Relaxed structures from a DFT study of these cases:
- (cyclopentadienyl)tris(dimethylamido)hafnium adsorbed on a full inhibitor layer of (dimethylamino)dimethyl(octyl)silane (bound by SiMe2(nOct)(NMe2) → SiC12H28N* + ½ H2; 1.9 per nm²) on bare Ru(0001)
- the reaction HfCp(NMe2)3 → C11H22HfN3* + H* (by C-H scission; HfCp(NMe2)3 = (cyclopentadienyl)tris(dimethylamido)hafnium) at a full inhibitor layer of (dimethylamino)dimethyl(octyl)silane (bound by SiMe2(nOct)(NMe2) → SiC12H28N* + ½ H2; 1.9 per nm²) on bare Ru(0001)
- the reaction HfCp(NMe2)3 → Hf(C5H5)(NMe2)2* + NMe2* (HfCp(NMe2)3 = (cyclopentadienyl)tris(dimethylamido)hafnium) at a full inhibitor layer of (dimethylamino)dimethyl(octyl)silane (bound by SiMe2(nOct)(NMe2) → SiC12H28N* + ½ H2; 1.9 per nm²) on bare Ru(0001)
- the reaction [C12H28NSi]* + HfCp(NMe2)3 → NMe2* + [C12H28NSi]Hf(C5H5)(NMe2)2* (HfCp(NMe2)3 = (cyclopentadienyl)tris(dimethylamido)hafnium) at a full inhibitor layer of (dimethylamino)dimethyl(octyl)silane (bound by SiMe2(nOct)(NMe2) → SiC12H28N* + ½ H2; 1.9 per nm²) on bare Ru(0001)
- (cyclopentadienyl)tris(dimethylamido)hafnium adsorbed on a full inhibitor layer of (dimethylamino)dimethyl(octyl)silane (bound by SiMe2(nOct)(NMe2) → SiC12H28N* + ½ H2; 1.9 per nm²), less one molecule per cell, on bare Ru(0001)
- the reaction HfCp(NMe2)3 → C11H22HfN3* + H* (by C-H scission; HfCp(NMe2)3 = (cyclopentadienyl)tris(dimethylamido)hafnium) at a full inhibitor layer of (dimethylamino)dimethyl(octyl)silane (bound by SiMe2(nOct)(NMe2) → SiC12H28N* + ½ H2; 1.9 per nm²), less one molecule per cell, on bare Ru(0001)
- the reaction HfCp(NMe2)3 → Hf(C5H5)(NMe2)2* + NMe2* (HfCp(NMe2)3 = (cyclopentadienyl)tris(dimethylamido)hafnium) at a full inhibitor layer of (dimethylamino)dimethyl(octyl)silane (bound by SiMe2(nOct)(NMe2) → SiC12H28N* + ½ H2; 1.9 per nm²), less one molecule per cell, on bare Ru(0001)
- the reaction [C11H26NSi]* + HfCp(NMe2)3 → NMe2* + [C11H26NSi]Hf(C5H5)(NMe2)2* (HfCp(NMe2)3 = (cyclopentadienyl)tris(dimethylamido)hafnium) at a full inhibitor layer of (dimethylamino)dimethyl(octyl)silane (bound by SiMe2(nOct)(NMe2) → SiC12H28N* + ½ H2; 1.9 per nm²), less one molecule per cell, on bare Ru(0001)

They can include metastable forms and reference structures, such as a clean host or a free molecule. Learned potentials proposed many of the starting structures, and made any amorphous part.

A slab (C47H107HfN6Ru100Si3), relaxed in r2SCAN+rVV10 with the first 50 atoms held:
264
Lattice="13.485 0 0 -6.7425 11.6784 0 0 0 32.5" pbc="T T F"
Ru 0 1.557 6
Ru 2.697 1.557 6
Ru 5.394 1.557 6
Ru 8.091 1.557 6
Ru 10.788 1.557 6
Ru -1.349 3.893 6
Ru 1.348 3.893 6
Ru 4.045 3.893 6
Ru 6.742 3.893 6
Ru 9.439 3.893 6
Ru -2.697 6.229 6
Ru 0 6.229 6
Ru 2.697 6.229 6
Ru 5.394 6.229 6
Ru 8.091 6.229 6
Ru -4.046 8.564 6
Ru -1.349 8.564 6
Ru 1.348 8.564 6
Ru 4.045 8.564 6
Ru 6.742 8.564 6
Ru -5.394 10.9 6
Ru -2.697 10.9 6
Ru 0 10.9 6
Ru 2.697 10.9 6
Ru 5.394 10.9 6
Ru 1.348 0.779 8.126
Ru 4.045 0.779 8.126
Ru 6.742 0.779 8.126
Ru 9.439 0.779 8.126
Ru 12.136 0.779 8.126
Ru 0 3.114 8.126
Ru 2.697 3.114 8.126
Ru 5.394 3.114 8.126
Ru 8.091 3.114 8.126
Ru 10.788 3.114 8.126
Ru -1.349 5.45 8.126
Ru 1.348 5.45 8.126
Ru 4.045 5.45 8.126
Ru 6.742 5.45 8.126
Ru 9.439 5.45 8.126
Ru -2.697 7.786 8.126
Ru 0 7.786 8.126
Ru 2.697 7.786 8.126
Ru 5.394 7.786 8.126
Ru 8.091 7.786 8.126
Ru -4.046 10.121 8.126
Ru -1.349 10.121 8.126
Ru 1.348 10.121 8.126
Ru 4.045 10.121 8.126
Ru 6.742 10.121 8.126
Ru -0.008 1.558 10.247
Ru 5.391 1.569 10.196
Ru 8.099 1.556 10.248
Ru 10.794 1.552 10.24
Ru 1.34 3.894 10.237
Ru 4.018 3.892 10.25
Ru 9.437 3.896 10.247
Ru 2.696 6.228 10.231
Ru 1.365 8.562 10.238
Ru 4.054 8.561 10.209
Ru 6.733 8.553 10.216
Ru 2.7 10.894 10.246
Ru 2.716 1.553 10.269
Ru -1.336 3.899 10.255
Ru 6.742 3.891 10.253
Ru -2.698 6.233 10.268
Ru 0.005 6.203 10.251
Ru 5.396 6.228 10.26
Ru 8.09 6.223 10.257
Ru -4.036 8.567 10.264
Ru -1.359 8.567 10.252
Ru -5.4 10.904 10.264
Ru -2.688 10.92 10.286
Ru -0.017 10.9 10.256
Ru 5.39 10.899 10.255
Ru 12.107 0.732 12.275
Ru 1.346 0.771 12.283
Ru 6.789 0.788 12.301
Ru 9.457 0.759 12.292
Ru 2.689 3.141 12.302
Ru 8.14 3.11 12.281
Ru 10.746 3.1 12.27
Ru 5.374 3.196 12.33
Ru -1.396 5.445 12.339
Ru 4.065 5.401 12.303
Ru 9.443 5.439 12.289
Ru -2.712 7.768 12.286
Ru 0.031 7.773 12.283
Ru 2.647 7.774 12.332
Ru 5.41 7.794 12.33
Ru 8.08 7.799 12.289
Ru -4.055 10.128 12.331
Ru 4.003 10.114 12.295
Ru 6.709 10.107 12.307
Ru 1.38 10.151 12.282
Ru -0.016 3.042 12.364
Ru 6.755 5.414 12.407
Ru -1.341 10.059 12.386
Ru 4.048 0.778 12.513
Ru 1.342 5.426 12.541
C 5.454 1.717 13.697
C 1.445 7.053 13.825
H 6.517 1.171 14.001
H 0.39 7.538 14.062
C 6.628 8.306 14.062
H 7.759 8.087 14.164
H -1.922 5.841 14.401
H -4.751 9.803 14.381
N -0.159 2.807 14.537
H 6.535 9.34 14.465
H 0.559 0.841 14.564
H 11.221 3.082 14.602
Si 0.379 4.573 14.576
N -1.373 10.001 14.611
Si -2.656 11.34 14.604
H 11.766 1.401 14.723
H 5.272 2.101 14.699
H 3.903 5.957 14.69
H -2.721 8.351 14.697
H 1.813 2.088 14.819
H 8.902 4.675 14.784
N 6.973 5.532 14.771
H 8.898 6.448 14.754
H 1.843 7.058 14.842
H 0.663 9.531 14.908
H 0.312 11.255 14.925
C 0.78 1.813 15.043
C 12 2.433 15.024
H 6.956 3.464 15.117
H 5.355 4.22 15.139
H -1.042 8.01 15.125
C -4.227 10.435 15.118
C -1.216 5.433 15.159
C 8.395 5.571 15.17
C -1.833 8.746 15.21
C -0.066 10.285 15.231
Si 6.089 7.018 15.3
H 3.773 10.197 15.302
H 9.173 2.08 15.387
C 6.396 4.347 15.432
H 3.728 7.541 15.426
H -4.953 11.181 15.443
C 4.296 6.611 15.477
H 2.554 4.65 15.738
H -1.813 4.773 15.788
H -0.926 6.289 15.769
H 8.844 0.442 15.973
H 3.749 2.48 16.021
H -3.999 9.789 15.963
H 0.67 1.68 16.131
H 11.945 2.491 16.122
C 1.53 4.597 16.113
C 8.773 1.498 16.235
H 4.775 11.363 16.168
C 4.544 0.469 16.275
H 5.617 0.687 16.262
H 7.703 1.757 16.316
H 8.499 5.577 16.264
H -2.068 8.879 16.277
H -0.137 10.249 16.328
C 4.29 10.385 16.261
H 5.086 9.63 16.357
H 6.465 4.432 16.528
H 4.114 6.145 16.451
H 2.172 8.849 16.542
H 1.457 3.624 16.61
H 0.987 6.628 16.731
C 3.828 1.71 16.8
H 10.004 3.728 16.848
H 8.682 7.947 16.797
H 7.58 9.298 16.847
H -2.311 11.339 17.015
H 2.796 1.469 17.085
C 6.614 7.402 17.091
C 1.292 5.674 17.179
C 7.796 8.333 17.318
N 3.373 10.365 17.382
N 9.486 1.777 17.471
C 2.673 9.105 17.489
H 6.79 6.439 17.593
H 5.727 7.815 17.589
H 5.609 2.464 17.695
C 9.546 3.204 17.701
H -0.679 4.976 17.742
H 2.231 5.892 17.703
H 3.349 8.268 17.722
H 8.54 3.635 17.832
H 4.092 4.366 17.886
C 4.573 2.276 18.002
C 0.262 5.267 18.227
H -0.867 2.204 18.302
H 1.914 9.155 18.273
H 6.412 11.244 18.298
H 7.157 0.638 18.429
H -3.245 8.936 18.422
H -4.225 10.384 18.363
H 10.122 3.443 18.596
C 3.986 3.543 18.605
Hf 10.095 0.246 18.687
H 0.624 4.37 18.748
H -0.37 7.263 18.727
H 4.63 1.498 18.774
H 2.908 3.412 18.758
C 8.162 8.576 18.779
C -4.077 9.45 18.919
C 12.585 0.101 19.045
C 12.302 1.487 19.046
H 6.432 4.763 19.067
H -0.193 10.778 19.069
C -0.01 6.363 19.246
C 7.127 0.007 19.319
H 8.337 7.615 19.281
H 7.311 9.039 19.294
H 2.126 0.604 19.481
H 6.593 3.087 19.557
H 0.936 6.65 19.724
N 1.72 11.354 19.774
C 4.642 3.927 19.932
C 6.16 4.048 19.856
H -1.989 5.769 19.852
H 6.554 0.547 20.092
C 11.523 1.775 20.192
C 5.241 11.211 20.198
H 4.218 4.871 20.293
H 8.707 5.102 20.328
C -1.013 5.962 20.319
C -3.676 9.761 20.361
H -2.634 10.105 20.378
C 2.413 0.549 20.538
H 11.15 2.746 20.483
H 5.266 10.166 20.473
H 3.484 0.784 20.576
H 4.387 3.17 20.685
H 1.082 9.594 20.744
H -0.693 5.013 20.765
C 11.329 0.568 20.904
H 1.763 2.592 20.913
H 8.67 3.422 20.863
H -1.373 7.987 20.922
H -3.696 8.828 20.936
C 1.659 10.51 20.946
H -5.598 10.55 20.988
C 8.325 4.432 21.105
C -4.537 10.811 21.064
C 6.804 4.476 21.168
H 0.561 1.364 21.312
C 1.629 1.589 21.326
H 2.655 10.204 21.268
H 6.467 5.484 21.433
C -1.168 7.023 21.401
H 10.768 0.46 21.819
H 1.167 11.017 21.792
H -3.229 6.665 21.896
H -0.211 7.14 21.925
H 6.453 3.816 21.969
H 8.78 4.725 22.052
H -4.3 10.801 22.134
H 1.953 1.612 22.37
C -2.267 6.728 22.418
H -2.064 4.564 22.572
H -2.35 7.574 23.108
C -2.038 5.447 23.213
H -1.064 5.465 23.709
H -2.801 5.316 23.983

A slab (C47H107HfN6Ru100Si3), relaxed in r2SCAN+rVV10 with the first 50 atoms held:
264
Lattice="13.485 0 0 -6.7425 11.6784 0 0 0 32.5" pbc="T T F"
Ru 0 1.557 6
Ru 2.697 1.557 6
Ru 5.394 1.557 6
Ru 8.091 1.557 6
Ru 10.788 1.557 6
Ru -1.349 3.893 6
Ru 1.348 3.893 6
Ru 4.045 3.893 6
Ru 6.742 3.893 6
Ru 9.439 3.893 6
Ru -2.697 6.229 6
Ru 0 6.229 6
Ru 2.697 6.229 6
Ru 5.394 6.229 6
Ru 8.091 6.229 6
Ru -4.046 8.564 6
Ru -1.349 8.564 6
Ru 1.348 8.564 6
Ru 4.045 8.564 6
Ru 6.742 8.564 6
Ru -5.394 10.9 6
Ru -2.697 10.9 6
Ru 0 10.9 6
Ru 2.697 10.9 6
Ru 5.394 10.9 6
Ru 1.348 0.779 8.126
Ru 4.045 0.779 8.126
Ru 6.742 0.779 8.126
Ru 9.439 0.779 8.126
Ru 12.136 0.779 8.126
Ru 0 3.114 8.126
Ru 2.697 3.114 8.126
Ru 5.394 3.114 8.126
Ru 8.091 3.114 8.126
Ru 10.788 3.114 8.126
Ru -1.349 5.45 8.126
Ru 1.348 5.45 8.126
Ru 4.045 5.45 8.126
Ru 6.742 5.45 8.126
Ru 9.439 5.45 8.126
Ru -2.697 7.786 8.126
Ru 0 7.786 8.126
Ru 2.697 7.786 8.126
Ru 5.394 7.786 8.126
Ru 8.091 7.786 8.126
Ru -4.046 10.121 8.126
Ru -1.349 10.121 8.126
Ru 1.348 10.121 8.126
Ru 4.045 10.121 8.126
Ru 6.742 10.121 8.126
Ru 5.387 1.565 10.194
Ru 10.788 1.552 10.234
Ru 1.342 3.891 10.235
Ru 6.745 3.89 10.245
Ru 0.006 6.209 10.231
Ru 2.7 6.229 10.224
Ru 8.109 6.226 10.25
Ru 1.363 8.565 10.226
Ru 4.062 8.564 10.229
Ru 2.7 10.892 10.235
Ru 5.383 10.894 10.22
Ru 8.091 1.544 10.252
Ru -0.013 1.559 10.267
Ru 2.716 1.554 10.27
Ru -1.341 3.904 10.255
Ru 4.019 3.887 10.251
Ru 9.448 3.902 10.265
Ru -2.695 6.225 10.252
Ru 5.399 6.231 10.276
Ru -4.045 8.556 10.265
Ru -1.36 8.569 10.25
Ru 6.744 8.553 10.252
Ru -5.386 10.909 10.251
Ru -2.689 10.921 10.283
Ru -0.021 10.899 10.262
Ru 1.364 0.785 12.279
Ru 6.765 0.776 12.307
Ru 9.43 0.758 12.275
Ru 12.089 0.754 12.294
Ru 2.694 3.137 12.299
Ru 8.119 3.085 12.287
Ru 10.793 3.073 12.288
Ru 5.378 3.187 12.331
Ru 4.072 5.394 12.3
Ru 6.734 5.433 12.297
Ru -1.369 5.451 12.312
Ru -2.718 7.756 12.288
Ru 0.025 7.766 12.276
Ru 2.641 7.755 12.299
Ru 8.101 7.788 12.283
Ru -4.073 10.12 12.322
Ru 4.062 10.126 12.339
Ru 6.726 10.134 12.272
Ru 1.38 10.154 12.273
Ru -0.006 3.077 12.381
Ru 5.384 7.774 12.375
Ru -1.349 10.059 12.371
Ru 4.034 0.773 12.539
Ru 1.342 5.425 12.523
Ru 9.396 5.428 12.491
H 10.786 4.649 13.334
C 5.404 1.735 13.742
C 1.461 7.032 13.801
H 6.417 1.154 14.044
H 0.396 7.52 14.035
C 5.326 10.65 14.07
H 8.482 2.594 14.228
H 6.457 10.455 14.154
H -4.7 9.696 14.306
H 7.583 7.568 14.386
H 11.968 0.005 14.457
H 7.614 5.595 14.512
H 0.605 0.958 14.573
N 0.005 2.967 14.602
C 8.702 5.374 14.596
H -2.89 8.366 14.583
N -1.472 9.961 14.586
Si -2.709 11.322 14.631
H 1.94 2.121 14.742
H 5.193 2.153 14.732
Si 0.68 4.679 14.683
N 5.491 7.883 14.731
H 2.395 9.014 14.677
H 7.001 3.527 14.756
H 1.828 7.055 14.828
H -1.616 5.778 14.928
H 3.87 6.546 14.882
H 11.829 1.75 15.023
C 0.909 1.912 15.037
H 11.453 3.467 14.968
H 5.452 5.783 14.979
H 9.197 6.255 15.019
H -1.231 7.927 14.992
H 0.495 9.393 14.987
H 0.257 11.136 14.965
C 7.996 3.182 15.073
C -1.984 8.695 15.113
C -4.296 10.398 15.068
C 6.903 7.958 15.161
H -5.08 11.129 15.244
C -1.28 2.742 15.276
C 4.876 6.661 15.285
Si 4.729 9.418 15.33
C -0.19 10.19 15.265
H 7.206 8.98 15.364
N 8.837 4.262 15.488
C -0.732 5.587 15.545
C 2.904 9.368 15.568
H 2.96 4.328 15.749
H 2.592 10.403 15.727
H 9.679 1.31 15.79
H 7.854 2.41 15.845
H -0.361 6.547 15.902
H -4.161 9.798 15.975
H 0.867 1.779 16.127
C 1.962 4.591 16.122
H 7.077 7.368 16.065
H -2.224 8.787 16.182
C 4.456 0.341 16.377
H 5.414 0.875 16.391
H -1.16 2.798 16.368
H -1.069 5.027 16.419
H 4.834 6.69 16.384
H 2.607 8.79 16.446
H -0.309 10.17 16.358
H 3.162 2.063 16.527
H 2.49 6.658 16.519
H 1.636 3.739 16.734
C 9.794 0.99 16.828
H 7.255 10.642 16.801
H 10.706 0.381 16.878
H 5.955 3.894 16.907
C 2.054 5.808 17.049
H -2.117 11.106 16.97
H 8.951 0.321 17.078
H 2.461 0.578 17.138
C 3.392 1.158 17.096
C 5.352 9.644 17.121
H 1.049 6.128 17.339
H 12.726 0.012 17.362
H -3.904 6.857 17.402
Hf 9.103 3.986 17.517
H -2.154 7.064 17.506
H 5.698 8.656 17.455
C 6.406 10.687 17.487
N 9.871 2.106 17.744
H 6.851 6.295 17.702
H 4.456 9.838 17.724
C 6.562 4.087 17.781
C -3.02 6.608 18.005
H 3.775 5.008 18.089
N -2.85 5.179 18.124
C 7.041 5.354 18.196
C 2.866 5.577 18.322
H 1.665 8.116 18.292
H 4.043 7.371 18.426
H -4.671 9.628 18.385
C 3.761 1.578 18.516
H 4.524 2.362 18.476
H 1.996 2.786 18.642
H -0.791 5.332 18.563
H 6.837 2.062 18.673
C 7.022 3.126 18.71
H 7.529 8.462 18.659
C -1.706 4.851 18.943
C 6.935 10.521 18.914
H -1.53 3.774 18.954
H 2.286 4.945 19.001
C 3.271 6.876 19.027
H -3.134 7.1 18.985
C 7.96 9.397 19.038
H 4.216 0.735 19.054
H 11.157 1.095 19.078
C 10.189 1.62 19.073
H -0.656 8.062 19.097
H -6.094 11.459 19.24
C 2.555 2.096 19.286
C 2.134 7.873 19.254
H 9.43 0.91 19.446
C 7.787 5.178 19.381
H 1.873 1.264 19.491
H 2.559 8.813 19.621
H 6.095 10.331 19.596
C 7.777 3.802 19.699
H 0.574 10.159 19.662
H 10.263 2.438 19.792
H 8.286 5.956 19.939
H -1.831 5.193 19.985
H 0.821 6.338 20.008
H 3.747 6.635 19.985
C -0.248 8.193 20.107
C 1.048 7.39 20.212
H -1.049 10.197 20.346
H -3.545 10.736 20.301
H 3.569 3.638 20.382
C -0.086 9.682 20.39
H 1.016 3.872 20.55
H -4.334 8.308 20.456
C -5.011 9.17 20.457
C 2.884 2.807 20.589
H 8.254 3.346 20.553
H -0.992 7.77 20.791
C -4.265 10.365 21.043
H 7.638 8.9 21.114
H 1.425 7.424 21.242
H -4.959 11.193 21.227
H 3.424 2.128 21.26
C 1.635 3.336 21.284
H 0.337 9.853 21.384
H 1.021 2.493 21.628
H 2.534 5.105 22.09
H -2.799 9.244 22.14
H -2.095 11.662 22.223
C -3.528 10.039 22.335
H 0.044 5.342 22.366
C 1.923 4.27 22.451
C -2.82 11.249 22.929
C 0.654 4.806 23.098
H -4.237 9.63 23.063
H 3.208 0.364 23.166
H 2.532 3.747 23.197
H 0.045 3.993 23.5
H -2.285 10.997 23.846
H 0.874 5.495 23.916

A slab (C47H107HfN6Ru100Si3), relaxed in r2SCAN+rVV10 with the first 50 atoms held:
264
Lattice="13.485 0 0 -6.7425 11.6784 0 0 0 32.5" pbc="T T F"
Ru 0 1.557 6
Ru 2.697 1.557 6
Ru 5.394 1.557 6
Ru 8.091 1.557 6
Ru 10.788 1.557 6
Ru -1.349 3.893 6
Ru 1.348 3.893 6
Ru 4.045 3.893 6
Ru 6.742 3.893 6
Ru 9.439 3.893 6
Ru -2.697 6.229 6
Ru 0 6.229 6
Ru 2.697 6.229 6
Ru 5.394 6.229 6
Ru 8.091 6.229 6
Ru -4.046 8.564 6
Ru -1.349 8.564 6
Ru 1.348 8.564 6
Ru 4.045 8.564 6
Ru 6.742 8.564 6
Ru -5.394 10.9 6
Ru -2.697 10.9 6
Ru 0 10.9 6
Ru 2.697 10.9 6
Ru 5.394 10.9 6
Ru 1.348 0.779 8.126
Ru 4.045 0.779 8.126
Ru 6.742 0.779 8.126
Ru 9.439 0.779 8.126
Ru 12.136 0.779 8.126
Ru 0 3.114 8.126
Ru 2.697 3.114 8.126
Ru 5.394 3.114 8.126
Ru 8.091 3.114 8.126
Ru 10.788 3.114 8.126
Ru -1.349 5.45 8.126
Ru 1.348 5.45 8.126
Ru 4.045 5.45 8.126
Ru 6.742 5.45 8.126
Ru 9.439 5.45 8.126
Ru -2.697 7.786 8.126
Ru 0 7.786 8.126
Ru 2.697 7.786 8.126
Ru 5.394 7.786 8.126
Ru 8.091 7.786 8.126
Ru -4.046 10.121 8.126
Ru -1.349 10.121 8.126
Ru 1.348 10.121 8.126
Ru 4.045 10.121 8.126
Ru 6.742 10.121 8.126
Ru 10.792 1.548 10.244
Ru 5.39 1.561 10.201
Ru 1.34 3.892 10.245
Ru 6.742 3.887 10.24
Ru 0.004 6.207 10.229
Ru 2.696 6.231 10.229
Ru 8.089 6.233 10.23
Ru -1.361 8.572 10.246
Ru 1.363 8.567 10.229
Ru 4.06 8.567 10.229
Ru 6.743 8.55 10.247
Ru -5.38 10.906 10.246
Ru 2.701 10.891 10.24
Ru 5.381 10.896 10.217
Ru -0.015 1.558 10.274
Ru 2.722 1.557 10.273
Ru 8.092 1.551 10.254
Ru -1.335 3.9 10.254
Ru 4.018 3.884 10.258
Ru 9.442 3.888 10.25
Ru -2.693 6.227 10.259
Ru 5.395 6.233 10.251
Ru -4.048 8.564 10.26
Ru -2.688 10.924 10.287
Ru -0.02 10.902 10.267
Ru 12.096 0.742 12.302
Ru 1.377 0.774 12.282
Ru 6.777 0.786 12.325
Ru 9.424 0.78 12.29
Ru 2.696 3.132 12.309
Ru 8.127 3.121 12.293
Ru 10.759 3.086 12.3
Ru 5.394 3.195 12.348
Ru 4.082 5.4 12.295
Ru 6.741 5.406 12.277
Ru 9.414 5.45 12.316
Ru -1.377 5.45 12.313
Ru -2.722 7.763 12.286
Ru 0.014 7.762 12.271
Ru 2.631 7.774 12.312
Ru 8.117 7.772 12.281
Ru -4.077 10.109 12.306
Ru 6.75 10.118 12.274
Ru 1.385 10.157 12.281
Ru -0.006 3.07 12.394
Ru 5.387 7.752 12.366
Ru -1.359 10.061 12.383
Ru 4.052 10.108 12.353
Ru 1.346 5.426 12.548
Ru 4.034 0.757 12.59
H 10.758 4.666 13.345
C 5.442 1.744 13.752
C 1.433 7.065 13.806
H 0.341 7.514 14.014
C 5.392 10.614 14.016
H 6.464 1.169 14.058
H 6.543 10.418 14.109
H 5.297 11.64 14.435
H 0.603 0.914 14.614
N 0.016 2.932 14.639
H -2.956 8.393 14.64
N -1.481 9.923 14.612
H 5.246 2.179 14.738
Si 0.723 4.638 14.696
H 7.063 6.444 14.668
N 5.433 7.743 14.682
H 7.524 8.15 14.74
H -4.736 9.744 14.683
Si -2.705 11.306 14.705
H 1.944 2.065 14.763
H 8.993 5.813 14.754
H 4.96 5.699 14.853
H 3.568 6.781 14.88
H 1.743 7.106 14.853
H -1.296 7.859 14.919
H 0.518 9.361 14.893
H 11.48 3.464 15.006
H -1.544 5.716 15.004
H 2.481 8.989 15.033
H 0.249 11.096 14.987
H 11.813 1.739 15.074
C 0.914 1.868 15.07
H 8.404 3.117 15.065
C 6.804 7.413 15.107
C -2.004 8.654 15.123
C 4.589 6.665 15.223
C -0.172 10.127 15.249
C -1.267 2.726 15.318
H 7.097 4.262 15.346
Si 4.896 9.372 15.295
C -4.275 10.454 15.38
C -0.657 5.554 15.622
H -5.03 11.211 15.59
H 3.048 4.395 15.676
C 7.9 3.714 15.847
C 9.329 5.608 15.774
C 3.109 9.44 15.797
H -0.293 6.529 15.947
H 2.82 10.496 15.851
C 2.048 4.539 16.1
H 0.887 1.743 16.164
H -3.38 6.236 16.205
H 6.886 7.345 16.201
H -2.167 8.707 16.214
H 5.606 0.852 16.323
H 4.618 6.657 16.323
H -4.054 9.929 16.317
H -0.246 10.04 16.342
C 4.624 0.371 16.39
H -1.126 2.786 16.41
H 3.436 2.171 16.545
N 8.865 4.611 16.477
H -0.964 5.005 16.517
H 7.474 3.039 16.593
H 2.251 6.649 16.598
H 1.829 3.624 16.665
H 6.941 9.608 16.689
H 2.918 8.976 16.77
C 5.868 9.619 16.896
H -1.963 11.153 17.011
H 12.66 0.085 17.147
C 3.65 1.272 17.131
C 2.053 5.697 17.101
H 2.692 0.751 17.239
H 9.252 1.253 17.493
H 10.376 2.611 17.5
H 1.054 5.802 17.529
H 5.673 8.747 17.541
H 6.331 5.736 17.733
C 5.506 10.889 17.668
H 4.418 11.025 17.677
H 3.988 5.117 17.879
C 9.828 1.915 18.155
H -1.119 6.647 18.22
C 3.05 5.548 18.252
H 3.871 7.54 18.299
H 4.861 2.503 18.424
H 8.206 7.538 18.389
C 4.116 1.701 18.524
Hf 9.135 4.571 18.627
C 6.916 5.738 18.641
H -2.768 7.18 18.553
H 1.397 7.7 18.599
H 0.623 10.484 18.585
H 10.579 1.313 18.68
H -0.458 4.333 18.7
H -5.434 11.389 18.69
H 2.31 2.823 18.79
H 7.751 9.67 18.755
N -2.409 5.126 18.916
C -1.973 6.511 18.898
H -0.324 9.04 18.929
H 4.634 0.866 19.015
H 2.654 4.826 18.971
C 7.907 6.691 18.991
C 3.333 6.863 18.976
N 8.966 2.631 19.088
C 6.005 10.867 19.114
C -5.984 10.617 19.242
H 7.54 1.101 19.341
C 2.956 2.173 19.393
H -1.642 3.224 19.417
C -1.329 4.269 19.37
H 2.855 9.559 19.381
C 0.096 9.943 19.378
C 2.067 7.563 19.453
H 12.497 0.135 19.611
H 2.334 1.312 19.661
H 6.197 3.921 19.697
C 6.841 4.787 19.681
H 5.467 10.08 19.658
H -0.743 10.563 19.701
H 4.006 6.688 19.825
C 8.224 1.727 19.931
H -1.657 6.849 19.898
C 2.32 8.919 20.097
H 1.531 6.913 20.16
C 8.443 6.326 20.25
H -3.811 9.299 20.277
H -3.426 11.005 20.342
H 4.003 3.759 20.393
H -0.985 4.561 20.374
H 8.9 1.052 20.472
C 1.037 9.623 20.535
H 7.635 2.277 20.664
C 3.357 2.913 20.659
H 1.505 3.992 20.739
C 7.792 5.14 20.669
C -5.508 10.558 20.685
H 9.224 6.847 20.785
C -4.029 10.226 20.826
H 2.987 8.798 20.958
H 1.296 10.55 21.057
H 7.388 9.802 21.221
H -5.715 11.514 21.185
H 3.959 2.258 21.303
H 0.519 8.998 21.27
C 2.155 3.442 21.433
H 7.991 4.601 21.584
H 1.555 2.601 21.802
H -1.855 8.837 21.864
H -1.493 10.552 22.016
H 3.14 5.182 22.205
C -3.591 10.067 22.276
C -2.111 9.745 22.417
C 2.524 4.361 22.589
H 0.684 5.505 22.605
H -4.19 9.277 22.743
H -3.824 10.987 22.823
H 3.152 3.817 23.304
C 1.302 4.928 23.299
H -1.824 9.592 23.459
H 0.678 4.128 23.707
H 1.58 5.587 24.123
